Formula & Space group & Method & Volume per atom [Å3/atom] \\
\hline
Zr₃MgC & Pm3̄m & PET-MAD-S 1.6 (machine-learned potential) & 19.3 \\